a free-standing (100) film of 6 cation layers cut from monoclinic (P21/c) ZrO2, with 1 H2O taken up on each face per 28 Å² cell by r2SCAN+rVV10 (remark: not checked against measurements) -> total energy referenced to the bulk monoclinic (P21/c) crystal and isolated H2O molecules at T = 0 K 249.3 meV per cation
antipolar o-HfO2 (100) film (Pbca, freestanding, 6 cation layers thick), orientation given for a 10.0 × 5.2 × 5.0 Å bulk cell, each surface carrying 4 adsorbed H2O per 26 Å² by HSE06 on r2SCAN+rVV10 geometries (remark: not checked against measurements) -> total energy referenced to the bulk monoclinic (P21/c) crystal and isolated H2O molecules at T = 0 K -118.1 meV per cation, energy of the uncleaved crystal above the bulk monoclinic phase (space group P21/c) 57.8 meV per cation
freestanding (100)-oriented tetragonal Hf0.5Zr0.5O2 (P42/nmc) thin film with a thickness of 8 cation layers, 1 H2O adsorbed on each side of the slab per 37 Å² cell, Hf and Zr on alternating planes, indexed to a 3.6 × 3.6 × 5.2 Å bulk cell by r2SCAN+rVV10 (remark: not checked against measurements; it may have no barrier to the lower form; only metastable) -> total energy referenced to the bulk monoclinic (P21/c) crystal and isolated H2O molecules at T = 0 K 355.6 meV per cation, relative energy (vs. this slab's lowest-energy structure found) 15 meV per cation